| Crystal | Symmetry | System | Theory | Remark | Result |
|---|---|---|---|---|---|
| Cu2STe | P4mm | sheet, 2 layers | DFT-LDA | - | density of states within about 0.2 eV of the Fermi level 0.631 states/eV per atom |
| nickel | - | (111) slab, approximately 10 Å thick, with Co on the outermost Ni sites | GGA-PBE | - | density of states within about 0.2 eV of the Fermi level 1.266 states/eV per atom; spin polarisation near the Fermi level -74.17 %; largest spin moment on one atom 1.802 μB |
| NbPt2Al3 | Pmc21 | (110) surface, 3.7 Å film | GGA-PBEsol | doubtful | density of states within about 0.2 eV of the Fermi level 0.393 states/eV per atom |
| As1 Cu1 Si1 Zr1 | P4/nmm | (1 0 0) surface, d_slab = 9.1 Å | optB88-vdW | - | density of states within about 0.2 eV of the Fermi level 0.403 states/eV per atom |
| Au1 Cu1 Sn2 | P-3m1 | (11-20) surface, d_slab = 4.2 Å | GGA-PBEsol | - | density of states within about 0.2 eV of the Fermi level 0.503 states/eV per atom |
| Ge1 Ir1 Ni1 Si1 | Pmn2_1 | (1 0 0) surface, d_slab = 5.3 Å | GGA-PBE | - | density of states within about 0.2 eV of the Fermi level 0.496 states/eV per atom |
| C1 Ga2 O1 | P3m1 | (11-20) surface, d_slab = 9.9 Å | PBE+D3 | doubtful | density of states within about 0.2 eV of the Fermi level 0.076 states/eV per atom |
| S4 Sn1 Ti1 | C2/m | freestanding sheet, 2 layers thick | GGA-PBE | doubtful | density of states within about 0.2 eV of the Fermi level 0.141 states/eV per atom |
| BaHfZn2 | P4/mmm | (110) surface, 9.9 Å film | rev-vdW-DF2 | - | density of states within about 0.2 eV of the Fermi level 0.842 states/eV per atom |
| hcp titanium | - | (0001) surface, d_slab = 9.2 Å | GGA-PBEsol | - | density of states within about 0.2 eV of the Fermi level 1.667 states/eV per atom |
| Ge1 Si1 W1 | Fmm2 | (0 1 0) surface, d_slab = 7.0 Å | GGA-PBE | - | density of states within about 0.2 eV of the Fermi level 0.643 states/eV per atom |
| Fe1 Mn1 | P4/mmm | (1 0 1) surface, d_slab = 4.0 Å | DFT-LDA | doubtful | density of states within about 0.2 eV of the Fermi level 1.182 states/eV per atom |